| Compound | Space group | System | Functional | εs (AMSET input) | Effective PO phonon energy ħω_PO [meV] |
|---|---|---|---|---|---|
| TiZr2Pb3O9 | P3m1 | - | phonons at Γ and the response to a field (r2SCAN) | 99.8 | 56 |
| MgLi6O4 | P4_2/nmc | temperature: 300, bands: hse06, carriers: holes, doping: 19 | phonons at Γ and the response to a field (r2SCAN) | 7.7 | 76 |
| Au3K3P2 | R-3m | temperature: 600, carriers: holes, doping: 19 | phonons at Γ and the response to a field (r2SCAN+rVV10) | 13.2 | 16 |
| WPdCu2Se4 | P-42m | temperature: 300, bands: hse06, carriers: electrons, doping: 19 | phonons at Γ and the response to a field (r2SCAN) | 8.9 | 25 |
| In3AsTe3 | R3m | temperature: 300, bands: hse06, carriers: holes, doping: 19 | phonons at Γ and the response to a field (r2SCAN+rVV10) | 13.3 | 19 |
| MgLu2Se4 | R-3m | temperature: 300, bands: hse06, carriers: holes, doping: 19 | phonons at Γ and the response to a field (r2SCAN+rVV10) | 13.6 | 28 |
| BeKB2N3 | Cmcm | temperature: 300, bands: hse06, carriers: holes, doping: 19 | phonons at Γ and the response to a field (r2SCAN) | 6.9 | 28 |
| AgBI4 | I-4 | temperature: 300, bands: hse06, carriers: holes, doping: 19 | phonons at Γ and the response to a field (r2SCAN+rVV10) | 5.6 | 11 |